{"compound": "PbSnSeTe", "space_group": "P3m1, No. 156", "method": "r2SCAN+rVV10", "mass per unit volume [g/cc]": 5.968, "average nearest-neighbor distance ⟨d_NN⟩ [Å]": 2.864, "cell length a [Å]": 4.095, "lattice constant c [Å]": 20.40, "average nearest-neighbor distance at the 4-coordinate Pb site [Å]": 3.154}
{"compound": "ordered In0.25Ga0.75As0.75Sb0.25", "space_group": "P3m1, No. 156", "method": "DFT-PBEsol", "mass per unit volume [g/cc]": 5.446, "average nearest-neighbor distance ⟨d_NN⟩ [Å]": 2.506, "cell length a [Å]": 4.152, "lattice constant c [Å]": 13.69, "average nearest-neighbor distance at the 4-coordinate As site [Å]": 2.534}
{"compound": "MoSi2-type Zr2Pd", "space_group": "I4/mmm, No. 139", "method": "DFT (r2SCAN)", "mass per unit volume [g/cc]": 7.985, "average nearest-neighbor distance ⟨d_NN⟩ [Å]": 2.902, "cell length a [Å]": 3.335, "lattice constant c [Å]": 10.80, "average nearest-neighbor distance at the 12-coordinate Pd site [Å]": 3.046, "experiment": "a = 3.306, c = 10.894 Å (MoSi2 type); Zr2Pd (amorphous): density = 7.84 g/cm³ (melt-spun metallic glass, nominal composition)"}
{"compound": "CdSn2ZnO4", "space_group": "Imm2", "method": "HSE06+D3", "mass per unit volume [g/cc]": 5.865, "average nearest-neighbor distance ⟨d_NN⟩ [Å]": 2.090, "cell length a [Å]": 5.460, "lattice constant b [Å]": 5.607, "lattice constant c [Å]": 8.863, "average nearest-neighbor distance at the 4-coordinate Cd site [Å]": 2.225}